{"formula": "Be2As2O7", "sg": "P-1", "xc": "GGA-PBEsol", "volume [Å³/atom]": 8.8}